At the r2SCAN meta-GGA level, BiScTe (P4/nmm, No. 129) shows a density of 7.705 g/cm³, a mean distance to the nearest neighbour of 3.012 Å, a lattice constant a of 4.295 Å, a lattice constant c of 8.916 Å and a mean distance from the Bi site to its 8 nearest neighbours of 3.186 Å.